{"compound": "orthorhombic beryllium silicon nitride", "space_group": "Pna2_1, #33", "system": "substitutional platinum impurity at the beryllium site (Pt_Be), 1 of 8 replaced", "method": "r²SCAN+D3(BJ)-ATM", "substitution energy [eV]": 7.87}
{"compound": "cubic boron phosphide", "system": "substitutional bismuth impurity at the phosphorus site (Bi_P), 1 of 27 replaced", "method": "DFT-r2SCAN", "remark": "doubtful", "substitution energy [eV]": 4.28}
{"compound": "YSc4Hf", "space_group": "Amm2", "system": "Zr substituting for Y, 1 in 6", "method": "DFT-r2SCAN", "substitution energy [eV]": -0.11}
{"compound": "WAl5", "space_group": "P6_322, #182", "system": "substitutional gold impurity at the aluminum site (Au_Al) (site 1 of 3), 1 of 30 replaced", "method": "DFT-r2SCAN", "substitution energy [eV]": 1.09}